the gas-phase reaction Fe(thd)3 → Fe(thd)2 + thd, thd: 2,2,6,6-tetramethyl-3,5-heptanedionato by a collision-limit estimate on ωB97M(2)//PBE0-D3(BJ) (remark: not checked against measurements; a ground state's spin is unsure) → log10 of an upper bound on the high-pressure rate constant in s⁻¹ at 200 °C -5.2, log10 of an upper bound on the high-pressure rate constant in s⁻¹ at 300 °C -0.4, log10 of an upper bound on the high-pressure rate constant in s⁻¹ at 400 °C 2.9
initially unpassivated TiN(100) with fluorine adsorbed to an areal density of 11.2 atoms/nm², removal of one surface atom as NF3(g), simulation cell with a 0.71 nm² cross-section parallel to the surface by RPBE//r2SCAN+rVV10 (remark: not checked against measurements; an upper bound; the slab may be too thin) → removal energy of the most easily removed site found, with surface species providing any ligands 11.26 eV
elementary step NH3(ads) + I(ads) → NH2(ads) + HI(ads) on the Al-terminated (110) surface of Al3Ta by harmonic transition-state theory on rev-vdW-DF2 (remark: this method missed its lab check on barriers; a lower minimum lies just before the saddle) → log10 k_fwd (s⁻¹ per site, unit coverages) at 200 °C -1.5, log10 k_fwd (s⁻¹ per site, unit coverages) at 300 °C 0.8, log10 k_fwd (s⁻¹ per site, unit coverages) at 400 °C 2.4
cubic gallium(III) arsenide (GaAs) (F-43m), stretched along [111], otherwise unconstrained by r2SCAN (remark: on a coarse k-mesh that may miss the band edges) → bandgap at the r2SCAN peak stress 0.00 eV
gaseous PtF4, name: platinum tetrafluoride by binary-encounter-Bethe (BEB) theory on Hartree-Fock orbitals with an ωB97M-V threshold (remark: not checked against measurements; Hartree-Fock's electronic state may differ from DFT's) → maximum total EI cross section 7.54 Å², electron energy at the peak of the ionisation cross section 123 eV
wurtzite gallium(III) nitride (P6_3mc), N self-interstitial next to Ga-site Si, charge 0, Cs symmetry, local vibrational mode: the 5th highest of 11 by r2SCAN (remark: may lie within the host's longitudinal optical band) → fraction of the mode's kinetic energy on an N atom 1.79 Å from the defect's Si (larger fraction of 2 such atoms) 0.43, fraction of the mode's kinetic energy on an N atom 1.79 Å from the defect's Si (smaller fraction of 2 such atoms) 0.18, kinetic energy distribution (KED) fraction for the Si atom in the defect 0.11, fraction of the mode's kinetic energy on one N atom 1.77 Å from the defect Si atom 0.04, kinetic energy distribution (KED) fraction for the N atom in the defect 0.03
dimerized Si(100)-(2×1) surface saturated with one H atom per dimer atom, reaction MoCl5 → MoCl5* (in which the surface's Si-Si bond parts), cell footprint 1.18 nm² by r2SCAN+rVV10 (remark: this method missed its lab check on barriers; a spin crossing wasn't calculated; a structure isn't fully relaxed; other bonds change too) → ΔE‡ (from the adsorbed state) 0.78 eV, E_TS relative to the separated reactants 0.04 eV
amorphous InGaZnO4 quenched at 3 K/ps, O atom (neighbours Ga at 1.87 Å (which has 5 O), Ga at 1.89 Å (4 O), Zn at 2.00 Å (4 O), In at 2.24 Å (6 O)), defect-free quenched configuration #8 by LAK ΔSCF on r2SCAN geometries (remark: not checked against measurements; a learned potential made the glass) → ΔBE(O 1s) relative to the O mean in the defect-free film 0.81 eV